DFT results

When Nb on Hf's site next to Sc on Hf's site in monoclinic HfO2 [P21/c] (charge -1, spin 1/2, about C1 symmetry, nucleus: Nb with 7 O at 1.96 to 2.28 Å, part of the defect and with the most spin) is calculated with DD-PBE0 on HSE06 geometries (remark: transition-metal guests' couplings missed their lab check; much of the isotropic part may be the PAW potential's error; the PAW potential put a test molecule's isotropic part far off; the orbital term is left out, and may be large), the ⁹³Nb Fermi contact hyperfine coupling a<sub>iso</sub> is -239 MHz.
We ran r²SCAN on HSE06 geometries on In on Sn's site next to Nb on Sn's site in rutile SnO2 [P42/mnm] (charge +1, spin 1/2, about Cs symmetry, nucleus: Nb with 6 O at 1.90 to 2.05 Å, part of the defect, 5.02 Å from the atom with the most spin) (remark: transition-metal guests' couplings missed their lab check; in a test radical the isotropic part was over 25% off the all-electron value) and found that its ⁹³Nb Fermi contact hyperfine coupling a<sub>iso</sub> is -0.49 MHz and its anisotropic hyperfine constant b of ⁹³Nb (A∥ = a + 2b) is 0.11 MHz.